Calculated properties

formula & symmetry & functional & remark & average electron effective mass [m₀] \\
\hline
AuScO2 & R-3m & DFT (PBEsol) & doubtful & 0.36 \\